Simulation summary

Calculations on the cleavage of an isolated Mg(NH₂)⁺ ion into NH₂⁺ and a neutral magnesium atom with ωB97M-V//ωB97X-D3(BJ) (remark: not checked against measurements) yield a ΔE_diss(0 K) of 5.85 eV.
Calculations on anatase-type TiO₂ containing 1 interstitial Li and 1 Ti-site Ga for every 16 formula units (minimum-energy configuration among those examined, symmetry C2, at zero applied stress, ideal anatase axes ordered a ≤ b) with PBEsol on r2SCAN+rVV10 geometries (remark: this method missed its lab check) yield an ε_∞ along a of 6.62, a relative permittivity at optical frequencies for E ∥ b of 6.62 and an optical permittivity ε_∞ along c of 6.07.
Calculations on antipolar orthorhombic (Pbca) Hf0.5Zr0.5O2 with Ca on 3.12% of the cation sites, compensating vacancies on 1.56% of the O sites and uncompensated vacancies on 1.56% of the O sites (stress-free, one quasi-random Zr16Hf15CaO62 cell) with PBEsol (remark: not checked against measurements) yield a relative energy (polar Pca2_1 phase = 0) of -11.3 meV per formula unit.
Calculations on the free, non-ionized palladium atom (spin-polarized, lowest-energy state found) with scalar-relativistic Hartree-Fock yield a net number of unpaired spins of 2.
With PBE0-D3(BJ), we obtain for the gas-phase reaction RhH(PF3)4 → RhH(PF3)3 + PF3 (remark: not checked against measurements) an enthalpy of reaction at 298 K of 134.6 kJ mol⁻¹ and a Δ_rS(298 K, 1 bar) of 205 J/(mol K).
Calculations on polar orthorhombic (Pca21) Hf0.5Zr0.5O2 (clamped to the polar phase's (111) plane at 0% biaxial strain, in its own lowest orientation, one quasi-random Hf16Zr16O64 cell) with r2SCAN (remark: not checked against measurements) yield a short lattice constant of the pseudocubic cell of 5.052 Å, a pseudocubic lattice parameter b_pc, with a_pc ≤ b_pc ≤ c_pc of 5.078 Å and a largest of the three pseudocubic cell lengths of 5.265 Å.
Calculations on the gas-phase dissociation MoO2(acac) → MoO2 + acac (acac: acetylacetonato) with r2SCAN-D4//ωB97X-D3(BJ) (remark: not checked against measurements) yield a BDE at 0 K of 5.16 eV.
Calculations on the reaction Ru(dmbd)(CO)3 → Ru(dmbd)(CO)2* + CO (Ru(dmbd)(CO)3 = tricarbonyl(2,3-dimethylbutadiene)ruthenium) on amorphous HfO₂ with 6.7 OH per 100 Å² of surface (10 Pa gas pressure, 1.19 nm² cell) with transition-state theory on rev-vdW-DF2//r2SCAN+rVV10 (remark: this method missed its lab check on sticking probabilities; one patch of a glass that a learned potential made; other bonds change too; the saddle may be that of another motion) yield a common logarithm of the net per-site reaction rate in s⁻¹ at 150 °C, competition from other reactions ignored of -12.9, a common logarithm of the net per-site reaction rate in s⁻¹ at 250 °C, competition from other reactions ignored of -10.7, a common logarithm of the net per-site reaction rate in s⁻¹ at 350 °C, competition from other reactions ignored of -9.2 and a common logarithm of the net per-site reaction rate in s⁻¹ at 450 °C, competition from other reactions ignored of -8.0.
Calculations on an unsupported w-AlN(101̄0) film (P6_3mc, 6 cation layers) (2×1 supercell, 4 H₂O adsorbed on each surface per 31 Å² cell) with r2SCAN on r2SCAN+rVV10 geometries (remark: not checked against measurements) yield an energy with respect to bulk wurtzite (P63mc) and gas-phase H₂O at 0 K of -419.2 meV per cation.
Calculations on a surface Ru atom (bonded to 6 Al and 4 Ru, and to Cl of the adsorbate; level with the adsorbate-free surface's top heavy atom; one of 3 alike) beside reacted SiCl4 (split into Cl2Si (on Ru) and 2 × Cl (on Al and Ru)) on bare RuAl(110) (coverage 1.00 per nm²) with r2SCAN on r2SCAN+rVV10 geometries (remark: other products may be lower) yield a net Bader charge of the ruthenium atom in the ground state of -1.57 e and a q_Bader(Ru) with the core hole (hole charge included) of -1.44 e.
Calculations on zirconium-doped wurtzite Al₀.₇₅Sc₀.₂₅N (6.25% of the cation sites) with 2.08% compensating cation vacancies ((0001) film, in-plane biaxial strain -3%, a single quasi-random Al₃₂Sc₁₂Zr₃N₄₈ configuration) with r2SCAN+rVV10 (remark: this method missed its lab check) yield a high-frequency dielectric constant perpendicular to the c axis of 5.03 and an ε∞ (E ∥ c) of 5.28.
With rev-vdW-DF2//r2SCAN+rVV10, we obtain for the reaction O-H* + Hf(NMe2)4 → O-Hf(NMe2)3* + HNMe2 (Hf(NMe2)4 = tetrakis(dimethylamido)hafnium) at a full inhibitor layer of butylphosphonic acid (bound by BuPO3H2 + OH* → PC4H10O3* + H2O; 3.4 per nm²), less one molecule per cell, on amorphous SiO₂ with 4.1 OH per 100 Å² of surface (simulation cell cross-section 1.45 nm²) (remark: not checked against measurements; one patch of a glass that a learned potential made; the slab has a lower form) an adsorbed-product state energy with respect to the isolated reactants of -0.69 eV.
With rev-vdW-DF2, we obtain for cyclo[C(CHC)CCCHCH] adsorbed on Ru(0001) (remark: this method missed its lab check) a formation energy referenced to gas-phase CH₄ and H₂ of 7.39 eV.
With r2SCAN, we obtain for a complex of a nitrogen interstitial and substitutional bismuth in silicon (Si) (charge +2, Cs symmetry, local vibrational mode: the highest of 3) a ν_harm(¹⁵N) − ν_harm(¹⁴N) for isotopic substitution of the defect N of -22.3 cm⁻¹ and a Δω_harm (²⁸Si→³⁰Si, one Si at 1.71 Å from defect N) of -3.8 cm⁻¹.
With LDA, we obtain for oxygen-doped wurtzite Al₀.₇₅Sc₀.₂₅N (6.25% of the anion sites) with 2.08% compensating cation vacancies ((0001) film, in-plane biaxial strain +1%, a single quasi-random Al₃₅Sc₁₂N₄₅O₃ configuration) (remark: the same calculation in r2SCAN+rVV10 missed its lab check) a k_t² of 21.9 %.
With r2SCAN, we obtain for a free-standing 1.26 nm thick (100) film of nickel disilicide (NiSi₂) in Fm3̄m (9 atomic layers, symmetric Si termination) an electronic density of states at the Fermi energy, N(E_F) of 0.332 states/(eV atom).
With r2SCAN, we obtain for a vacancy of O next to interstitial H in wurtzite ZnO in P63mc (net spin 0 μB at charge +3 and 1 μB at charge +2, in a metastable form at charge +3) (remark: one charge is never the lowest (negative U); the pair isn't bound at some charges) an offset ΔQ of the potential energy curve minima for charge states +3 and +2 of 7.73 amu^½ Å and a largest atom displacement on changing charge state, +3/+2 of 0.72 Å.
Calculations on the reaction GaCl3(g) + H* → GaCl2* + HCl(g) (exchange with a surface group; the two bonds swap partners) at a surface Ge atom on H-passivated Ge(001)-(2×1) (periodic surface cell, 2.56 nm²) with rev-vdW-DF2//r2SCAN+rVV10 (remark: not checked against measurements; a lower path may exist) yield an activation energy from the adsorbed state of 1.05 eV, a transition-state energy relative to the separated reactants of 0.32 eV, a reverse barrier from the adsorbed products of 0.73 eV and an energetic span of the reaction path, desorption included (largest rise from any state to a later one) of 1.05 eV.
Calculations on an aluminum interstitial in ordered InAs₀.₂₅P₀.₇₅ in P4̄3m (ordered alloy, elemental reference states for all atomic chemical potentials) with rev-vdW-DF2 with HSE06 band edges (remark: a lower state may be missing; not checked against measurements) yield a midgap formation energy of 1.57 eV and a stable charge state q at midgap E_F of 2 e.
With DD-r2SCAN, we obtain for a complex of a hydrogen interstitial and the oxygen vacancy in bixbyite indium oxide (total magnetization (μB): 1 for q = +2, 0 for q = +1, metastable minimum for q = +1) (remark: one charge is never the lowest (negative U); the pair isn't bound at some charges; the host also self-traps holes; such values missed their lab check) an E_em for hole capture at q = +1 (vertical, if radiative) of 2.31 eV.
With HSE06 (relaxed in HSE06), we obtain for H interstitial in an amorphous In-Zn mixed oxide (In:Zn = 1:5 by moles of metal) (mean over samples) (remark: a learned potential made the glass; not checked against measurements; the RPA puts such levels lower in energy) a level depth E_C − ε(+1/-1) with each charge at its own most stable site (charge -1 limited to the hydride form) of -0.90 eV.
Calculations on the gas-phase reaction SiH3Cl → SiH2 + HCl with rev-vdW-DF2//PBE0-D3(BJ) (remark: not checked against measurements) yield an enthalpy of reaction at 298 K of 305.5 kJ mol⁻¹.
With HSE06, we obtain for a titanium substitutional on hafnium in hafnium silicate (HfSiO₄) in I4₁/amd (charge-state-specific ground-state geometry) (remark: not checked against measurements) an acceptor ionization energy (0/-) of 3.77 eV, a rate of change with pressure of E_T − E_V for the (0/-1) level of 39 meV/GPa and a ∂(E_CBM − ε(0/-1))/∂P of -15 meV/GPa.
With RPBE-D3//r2SCAN+rVV10, we obtain for AlCl₃ on clean Si₀.₅Ge₀.₅(100)-p(2×2) with buckled dimers (adsorbed as the whole molecule, 0.82 per square nanometre) (remark: the same calculation in r2SCAN+rVV10 missed its lab check; one random arrangement of the alloy) an E(adsorbate/surface) − E(surface) − ½E(Al₂Cl₆) of -1.12 eV.